isolated system of one neutral xenon atom and one neutral rhenium atom, lowest-energy electronic solution found, vs. two non-interacting atoms
functional: scalar-relativistic Hartree-Fock
remark: not checked against measurements; lacks spin-orbit coupling, which matters here
potential energy of interaction with the atoms 2 Å apart: 8.937 eV
potential energy of interaction with the atoms 2.2 Å apart: 4.985 eV
potential energy of interaction with the atoms 2.4 Å apart: 3.020 eV
potential energy of interaction with the atoms 2.6 Å apart: 1.949 eV
potential energy of interaction with the atoms 2.8 Å apart: 1.297 eV
potential energy of interaction with the atoms 3 Å apart: 0.870 eV

breakdown of Al(CH3)2 already adsorbed on Al-terminated θ-CuAl2(001) into co-products Al(CH3)* and CH3*
functional: optB88-vdW//rev-vdW-DF2
remark: the same calculation in rev-vdW-DF2 missed its lab check
energy barrier for the surface reaction from the adsorbed initial state: 0.06 eV

gas-phase ligand-exchange reaction MoCl4 + SiH2Cl2 → MoHCl3 + SiHCl3
functional: transition-state theory with Eckart tunneling on ωB97M-V//ωB97X-D3(BJ) (ωB97X-V for some structures)
remark: not checked against measurements
log10 of the reaction efficiency k/k_coll at 100 °C in the high-pressure limit: -17.7
log10 of the reaction efficiency k/k_coll at 200 °C in the high-pressure limit: -15.1
log10 of the reaction efficiency k/k_coll at 300 °C in the high-pressure limit: -13.4
log10 of the reaction efficiency k/k_coll at 400 °C in the high-pressure limit: -12.2

clean α-Al2O3(0001) slab, C atom (bonded to 2 H and 2 C; one of 2 alike) of intact adsorbed Ru(EtCp)2, 0.73 nm⁻² coverage
functional: HSE06 ΔSCF on r2SCAN+rVV10 geometries
remark: not checked against measurements
core-level C 1s binding-energy shift (relative to C bonded to 2 H and 2 C in gaseous Ru(EtCp)2): -0.03 eV

InP(100)-(2×2), ending in P dimers with one H each, etch step *PH + HBr(g) → Br (on 2 In) + *PH-H (HBr splitting its H-Br bond), 1.39 nm² cell
functional: transition-state theory on ωB97M-V//r2SCAN+rVV10
remark: not checked against measurements
log10 of the pseudo-first-order rate constant in s⁻¹ per free site, from the gas at 1 Torr and 25 °C: -2.7
log10 of the pseudo-first-order rate constant in s⁻¹ per free site, from the gas at 1 Torr and 250 °C: -0.3
log10 of the pseudo-first-order rate constant in s⁻¹ per free site, from the gas at 1 Torr and 600 °C: 1.1
log10 k_ads→TS (s⁻¹) at 25 °C, adsorbed state as reactant: 1.7
log10 k_ads→TS (s⁻¹) at 250 °C, adsorbed state as reactant: 6.4
log10 k_ads→TS (s⁻¹) at 600 °C, adsorbed state as reactant: 9.0

surface-bound Si(CH3)3(OC(CH3)(CHC(CH3)(O))) on Ru(0001)
functional: rev-vdW-DF2
change in zero-point energy upon adsorption: -0.04 eV
net charge of the adsorbed species by Bader analysis: -0.68 e
work function change upon adsorption at one adsorbate per 1.59 nm²: -1.06 eV
harmonic ν_max of the adsorbate: 3033 cm-1

2-atom Ti nanocluster on the (0001) face of 4H-SiC, with one hydrogen atom bound to each outermost silicon atom, best structure found, including reacted configurations
functional: r2SCAN+rVV10
remark: this method missed its lab check; it reacts with the surface, and a lower structure may well be missing
Eb/n relative to isolated adatoms (positive = attractive): 1.71 eV
energy per atom relative to the bulk metal: 1.86 eV
binding energy per atom relative to free atoms (positive = bound): 3.02 eV

Cl-terminated Si(100)-(2×1), one Cl per dimer atom, etch step Cl2(g) → Cl (held as an anion, near the surface but with no covalent bond to it) + Cl (on the site's own Si and its neighbour Si), with the surface's Si-Si (the named bond) parted (the first reaction of Cl2 near the Si-Si dimer bond of (*Si)2(*SiCl)SiCl), 1.18 nm² supercell
functional: HSE06-D3(BJ)//r2SCAN+rVV10 with a ωB97M-V cluster correction
remark: not checked against measurements
adsorption energy before reaction (negative if bound): -0.18 eV
reaction energy from the separated reactants to the product: 0.08 eV

the gas-phase dissociation AsF2Br → AsF2 + Br
functional: PBE0-D3(BJ)//ωB97X-D3(BJ)
remark: not checked against measurements
BDE at 0 K: 2.89 eV

surface step AlCl* + H* → Al* + HCl* on the Al/Sc-terminated Al3Sc(111) surface
functional: r2SCAN+rVV10//rev-vdW-DF2
remark: this method puts whole depositions too far uphill
ΔE of reaction with adsorbates at infinite separation: 1.90 eV

wurtzite AlN with Mg on 25% of the cation sites and Ta on 12.5% of the cation sites, (0001) film at 0% biaxial strain, one quasi-random Al30Mg12Ta6N48 cell
functional: r2SCAN+rVV10
remark: this method missed its lab check
high-frequency relative permittivity ε∞ perpendicular to c: 4.75
ε∞ parallel to c: 5.10

near-interfacial V_O in model 2 of an amorphous SiO2/InGaZnO4 bilayer, both layers amorphous, 1.3 Å into the amorphous InGaZnO4 from interface 2, total charge 0, reaction: the O vacancy + H2 → 2 H on its cations
functional: r2SCAN + harmonic transition-state theory
remark: one path at one site in one model; an end point may not be fully relaxed; more than one step, with one saddle converged; only H's modes are counted; no tunnelling; not checked against measurements
kr,H/kr,D at 125 °C: 1.8
kr,H/kr,D at 400 °C: 1.6

amorphous SiO2 with 4.1 OH per nm², reaction O-H* + Ru(EtCp)2 → O-Ru(EtCp)* + EtCpH (Ru(EtCp)2 = bis(ethylcyclopentadienyl)ruthenium) at a full inhibitor layer of butyl(dimethylamino)dimethylsilane (bound by SiMe2(nBu)(NMe2) + H* → SiC6H15* + C2H7N; 2.1 per nm²), less one molecule per cell,, 1.45 nm² cell, gas at 10 Pa
functional: transition-state theory on HSE06-D3(BJ)//r2SCAN+rVV10
remark: not checked against measurements; one patch of a glass that a learned potential made; the separated products may be too high; the slab has a lower form; with estimated vibrations
kB T² d ln k_des/dT for the gaseous product at 250 °C: 1.12 eV
log10[k_des(product) (s⁻¹)] at 250 °C: 6.1

amorphous ternary oxide containing indium and zinc in a mole ratio of 5 to 1, O atom (bonded to 3 In and 1 Zn; 3.14 Å from the defect) at an O vacancy (charge 0; the missing O was bonded to 1 In and 2 Zn; nearest metals In at 1.7 Å, Zn at 1.7 Å, Zn at 2.6 Å, In at 3.5 Å and In at 3.6 Å)
functional: DFT (r2SCAN)
remark: such values missed their lab check; a learned potential made the glass
¹⁷O NMR quadrupolar coupling parameter C_Q: -1.89 MHz
EFG tensor asymmetry: 0.57

nitrogen incorporated in place of oxygen in the amorphous InGaZnO4 network, O site, original bond lengths 1.86 Å (Ga), 1.97 Å (Zn), 2.21 Å (In)
functional: DD-PBE0
remark: a learned potential made the glass; not checked against measurements, and a related check on crystals missed; one site in one model
(-1/+1) defect level below the bottom of the conduction band: 1.10 eV
(-1/+1) defect level above the top of the valence band: 2.50 eV

reaction Mo(PhEt)2* + O* → Mo(cyclo[C(CHCH3)CHCHCHCHCH])(PhEt)* + OH* on Mo(321), PhEt: ethylbenzene
functional: harmonic transition-state theory on RPBE//rev-vdW-DF2
remark: the barrier may be too low, as DFT didn't follow the whole path
log₁₀(k1/s⁻¹), forward step, per site with θ = 1 for each adsorbed reactant, T = 200 °C: -4.7
log₁₀(k1/s⁻¹), forward step, per site with θ = 1 for each adsorbed reactant, T = 300 °C: -1.7
log₁₀(k1/s⁻¹), forward step, per site with θ = 1 for each adsorbed reactant, T = 400 °C: 0.5